Calculated properties

DFT (r2SCAN) run on palladium platinum germanide PdPtGe2 (#26) finished: average QTAIM atomic volume of Pd = 16.8 Å³, average QTAIM atomic volume of Pt = 19.4 Å³, average QTAIM atomic volume of Ge = 14.5 Å³
r2SCAN+rVV10 run on AsI3F6 (#2) finished: electron effective mass m* = 4.50 mₑ
DFT (r2SCAN) run on Co-Pt compound CoPt3 (#44) finished: resistivity–mean free path product along the worst axis = 10.2 ×10⁻¹⁶ Ω m², spin polarisation of the current = 29 %
hybrid DFT (HSE06) run on lithium platinum titanium oxide Li4PtTiO6 (#5) finished: theoretical Eg (direct) = 4.17 eV, theoretical E_gap with SO coupling = 3.91 eV, theoretical minimum vertical band gap in the presence of SOC = 3.97 eV
DFT (r2SCAN) run on Ag2V3TeS6 (#38) finished: density of electronic states at εF = 0.36 per eV per atom
DFT (r2SCAN) run on Ti6Ni5Ru (C2/m) finished: mean atoms-in-molecules (AIM) charge on Ti = 1.30 e, mean atoms-in-molecules (AIM) charge on Ni = -1.24 e, mean atoms-in-molecules (AIM) charge on Ru = -1.63 e
DFT (r2SCAN) run on Y-Ag-Al compound Y6Ag2Al (#71) finished: ΔHf = -0.22 eV/atom
DFT (r2SCAN) run on Y-Sc-Ni compound YSc2Ni (#62) finished: shortest Sc–Ni distance = 2.57 Å, shortest Y–Ni distance = 2.68 Å
r2SCAN+U run on potassium sodium plutonium bromide KNaPuBr6 (#163) finished: average QTAIM atomic volume of K = 23.2 Å³, average QTAIM atomic volume of Na = 9.8 Å³, average QTAIM atomic volume of Pu = 19.3 Å³, average QTAIM atomic volume of Br = 44.7 Å³
DFT (r2SCAN) run on barium trimolybdate (#14) finished: 44 component of the elastic stiffness tensor in Voigt notation = 41.8 GPa, 55 component of the elastic stiffness tensor in Voigt notation = 25.3 GPa, 66 component of the elastic stiffness tensor in Voigt notation = 31.5 GPa, 15 component of the elastic stiffness tensor in Voigt notation = -0.8 GPa, 25 component of the elastic stiffness tensor in Voigt notation = -16.3 GPa, 35 component of the elastic stiffness tensor in Voigt notation = -18.6 GPa
r2SCAN+rVV10 run on lanthanum iridium sulfide La4IrS3 (#65) finished: resistivity–mean free path product along the worst axis = 32.3 ×10⁻¹⁶ Ω m²
DFT (r2SCAN) run on Sr3Ta4O12F2 (#166) finished: electric field gradient (EFG) Vzz at strontium nuclei = -8.74 ×10²¹ V/m², (Vxx − Vyy)/Vzz at the Sr site = 0.32, absolute value of eQV_zz/h at the strontium nucleus = 64.4 MHz, highest pure quadrupole resonance frequency of strontium = 10.6 MHz, electric field gradient (EFG) Vzz at fluorine nuclei = -0.20 ×10²¹ V/m², (Vxx − Vyy)/Vzz at the F site = 0.00